LiVF3 (No. 155) by DFT (r2SCAN) → largest atomic moment 2.18 μB, magnetisation 0.00 T, lead of parallel spins over the best other order -102 meV per magnetic atom
Mg2Ru5Sn2Sb (No. 8) by DFT (r2SCAN) → net moment 0.00 μB/atom